## InGaZnO<sub>4</sub>:W (R3m, 11.1% substitution on the Ga site, [W] = 1.4×10²¹ cm⁻³), ordered uncharged dopants of point symmetry m, crystal with separate gallium and zinc layers, r2SCAN-optimized lattice of the undoped material, spin-orbit effects ignored
r²SCAN results
remark: not checked against measurements; another form is close in energy, and other methods may prefer it
doping-induced valence band edge shift (aligned at the host cores): -0.060 eV
spectral weight P<sub>Km</sub>(k) of the valence band edge state: 95 %
percentage contribution of tungsten to the valence band maximum (VBM): 0.5 %
exchange splitting of the valence band maximum (minority minus majority spin): 0.019 eV
host-core-aligned shift of the conduction band minimum (CBM) with doping: 0.015 eV
Bloch character retained by the conduction band edge: 98 %

## Si<sub>3</sub>Ge:C (P-4m2, [C] = 2.5×10²⁰ cm⁻³, 2.08% of Ge sites), ordered alloy, periodically repeated neutral dopants, lattice constants fixed at the undoped r2SCAN values, no SOC
TASK on r²SCAN geometries results
remark: not checked against measurements
doping-induced valence band edge shift (aligned at the host cores): -0.005 eV
spectral weight P<sub>Km</sub>(k) of the valence band edge state: 98 %
percentage contribution of carbon to the valence band maximum (VBM): 0.4 %
host-core-aligned shift of the conduction band minimum (CBM) with doping: 0.001 eV
Bloch character retained by the conduction band edge: 98 %
C contribution to the conduction band minimum: 0.6 %